First-principles data

Crystal & Symmetry & Case & Theory & Remark & ¹⁷O principal hyperfine coupling constant (smallest in magnitude) [MHz] & Intermediate-magnitude principal value of the ¹⁷O hyperfine tensor [MHz] & Principal component of A(¹⁷O) with the largest absolute value [MHz] & Core correction A$_{1c}$ to the ¹⁷O Fermi-contact hyperfine coupling [MHz] \\
\hline
monoclinic hafnium oxide & - & point defect Co$_{\mathrm{i}}$, charge +1, spin 1, about Ci symmetry, nucleus: O with 4 Hf at 2.17 to 2.27 Å, 2.61 Å from the atom with the most spin, mean of 2 alike & hybrid DFT (HSE06) & - & -4.90 & -5.01 & -10.3 & 0.98 \\
quartz (silica) & No. 154 & C$_{\mathrm{Si}}$-V$_{\mathrm{Si}}$ associate, charge -3, spin 1/2, about C1 symmetry, nucleus: O with 2 Si at 1.59 to 1.64 Å, 4.84 Å from the atom with the most spin & hybrid DFT (HSE06) & HSE06, which gave the structure, may spread the hole too far & -11.8 & -11.9 & -19.4 & 1.68 \\